Simulation summary

interface of PbZr0.5Ti0.5O3 with LaAl0.25Lu0.75O3 (substrate: LaInO3(001)) by a dielectric-dependent hybrid+SOC → hole barrier from the first layer into the second 0.475 eV, calculated first layer's gap 3.098 eV, calculated second layer's gap 6.325 eV